Calculated properties

[PBEsol] NbRhNi in Amm2, No. 38, Ti_Nb defect (next to 2 Nb, 4 Ni and 6 Rh), dopant: Ti, 25%: density of states N(E) averaged over approximately E_F ± 0.4 eV = 0.701 states/eV per atom
[HSE06] Cr4InGeC2 in P-6m2, No. 187: density of states N(E) averaged over approximately E_F ± 0.4 eV = 0.484 states/eV per atom
[r2SCAN] SrYAl4 in F-43m, No. 216, neutral V_Al defect, 24 atoms/cell: density of states N(E) averaged over approximately E_F ± 0.4 eV = 0.511 states/eV per atom
[LDA] AlB2-type ZrB2, Ir_Zr defect, 1 out of 8: density of states N(E) averaged over approximately E_F ± 0.4 eV = 0.221 states/eV per atom
[LDA] V4MoRh5 in P4/mmm, No. 123, Nb_V defect (site 2 of 2), dopant: Nb, 25%: density of states N(E) averaged over approximately E_F ± 0.4 eV = 0.941 states/eV per atom
[PBEsol] YNb3Fe8 in P3m1, No. 156, neutral N_i defect, 36 atoms/cell: density of states N(E) averaged over approximately E_F ± 0.4 eV = 1.232 states/eV per atom, spin polarisation near the Fermi level = -9.99 %, total spin magnetic moment of the cell = 19.56 μ_B, maximum local spin moment = 1.489 μ_B
[LDA] Cu2SiSe3 in Imm2, No. 44: density of states N(E) averaged over approximately E_F ± 0.4 eV = 0.148 states/eV per atom
[MGGAC] Mg4La3 in I4/mmm, No. 139, neutral La_i defect, 35 atoms/cell: density of states N(E) averaged over approximately E_F ± 0.4 eV = 0.811 states/eV per atom
[HSE06] cubic Ti2C, Ge_Ti defect, 1 out of 32: density of states N(E) averaged over approximately E_F ± 0.4 eV = 0.355 states/eV per atom
[r2SCAN+rVV10] YSc3Sb4 in Cmmm, No. 65: density of states N(E) averaged over approximately E_F ± 0.4 eV = 0.146 states/eV per atom
[r2SCAN+rVV10] Y2TiMnGa2B in Cm, No. 8: density of states N(E) averaged over approximately E_F ± 0.4 eV = 0.558 states/eV per atom, spin polarisation near the Fermi level = 0.11 %, maximum local spin moment = 3.072 μ_B, ΔH_mix relative to Y2Mn2Ga2B (C2/m) and Y2Ti2Ga2B (C2/m) = -100.3 meV atom⁻¹
[r2SCAN+rVV10] AuCu7Sn8 in P-3m1, No. 164, neutral V_Cu defect (site 4 of 4), 48 atoms/cell: density of states N(E) averaged over approximately E_F ± 0.4 eV = 0.317 states/eV per atom
[v2-sregTM] Ag4Al5 in C2/m, neutral Ag vacancy (next to 4 Ag and 8 Al), 27-atom cell: density of states N(E) averaged over approximately E_F ± 0.4 eV = 0.312 states/eV per atom
[r2SCAN] CrCoPt2 in P4/mmm, No. 123: density of states N(E) averaged over approximately E_F ± 0.4 eV = 0.794 states/eV per atom, spin polarisation near the Fermi level = 21.66 %, maximum local spin moment = 3.129 μ_B
[AM05] Mg2Au4CuSn in R-3m, No. 166, neutral V_Au defect (14-fold site), 32 atoms/cell: density of states N(E) averaged over approximately E_F ± 0.4 eV = 0.286 states/eV per atom
[PBEsol] B2 PtAl in Pm-3m, No. 221: density of states N(E) averaged over approximately E_F ± 0.4 eV = 0.336 states/eV per atom
[SG4] Sc5Al3 in C2/m, No. 12: density of states N(E) averaged over approximately E_F ± 0.4 eV = 1.058 states/eV per atom
[mBEEF] SrMgInAl2 in Imm2, neutral O interstitial, 25-atom cell: density of states N(E) averaged over approximately E_F ± 0.4 eV = 0.261 states/eV per atom
[HSE06] Sc2Ni5Cu5 in Pmmm, No. 47, neutral V_Ni defect (next to 5 Cu and 3 Ni), 24 atoms/cell: density of states N(E) averaged over approximately E_F ± 0.4 eV = 0.411 states/eV per atom
[HSEsol] MgPd6Zn5 in Cmmm, neutral Mg-on-Zn antisite (site 3 of 3), 36-atom cell: density of states N(E) averaged over approximately E_F ± 0.4 eV = 0.195 states/eV per atom
[HISS] Ti6Al2P in P-62m, No. 189, neutral V_Ti defect (13-fold site), 54 atoms/cell: density of states N(E) averaged over approximately E_F ± 0.4 eV = 0.520 states/eV per atom
[TM] Sn2Si5C in Pm, No. 6, B_C defect, 1 out of 4: density of states N(E) averaged over approximately E_F ± 0.4 eV = 0.199 states/eV per atom
[HSE06+D3(BJ)] Hf2TiTe6 in P-3m1, No. 164, I_Te defect (site 1 of 3), 1 out of 24: density of states N(E) averaged over approximately E_F ± 0.4 eV = 0.271 states/eV per atom
[r2SCAN+SOC] Ba3CaMg2 in P4/mmm, neutral Ba vacancy (8-fold site), 24-atom cell: density of states N(E) averaged over approximately E_F ± 0.4 eV = 1.167 states/eV per atom